Crystal; Case; Theory; Remark; Adsorption energy (negative if bound) [eV]
CHF3 on 1L h-BN, free-standing; associative (non-dissociative) adsorption at 0.74 nm⁻²; r2SCAN+rVV10; not checked against measurements; -0.21
AlMe3 adsorbed on amorphous HfO2 with 6.7 F per nm²; associative (non-dissociative) adsorption at 0.84 nm⁻²; ωB97M-V//r2SCAN+rVV10; "not checked against measurements; one small patch, and a learned potential made the glass; counts from the monomer, though the vapour can be largely dimers; the surface is metastable, as it has a lower form"; -1.76
BCl3 adsorbed on bare Si0.5Ge0.5(100), with buckled dimers (p(2×2)); coverage 0.82 per nm², intact; HSE06-D3//r2SCAN+rVV10; "the same calculation in r2SCAN+rVV10 missed its lab check; one random arrangement of the alloy; at best metastable, as a reacted form is lower in r2SCAN+rVV10"; -0.57
adsorbed CO2 on bare Mo(110); associative (non-dissociative) adsorption at 0.89 nm⁻²; r2SCAN+rVV10; "this method missed its lab check; at best metastable, as a reacted form is lower in r2SCAN+rVV10"; -1.77
AlMe2Cl adsorbed on a free monolayer of WSe2; coverage 0.66 per nm², intact; r2SCAN+rVV10; "not checked against measurements; counts from the monomer, though the vapour can be largely dimers"; -0.57
RuO4 adsorbed on Si(100)-(2×1), with one H on each dimer atom; coverage 0.85 per nm², intact; HSE06-D3//r2SCAN+rVV10; "not checked against measurements; the gap nearly closes, so it's sensitive to the cell and method; at best metastable, as a reacted form is lower in r2SCAN+rVV10; a bond of the surface opens"; -4.07
MeNH2 adsorbed on hydroxylated monoclinic ZrO2(-111), with 4.5 bridging OH per nm²; associative (non-dissociative) adsorption at 0.75 nm⁻²; RPA+rSE@PBEsol//r2SCAN+rVV10; "not checked against measurements; a bond of the surface opens"; -1.27
hexafluorobutadiene adsorbed on bare CoSi2(111), ending in a Si-Co-Si trilayer; coverage 0.91 per nm², intact; rev-vdW-DF2; "not checked against measurements; at best metastable, as a reacted form is lower in r2SCAN+rVV10"; -1.44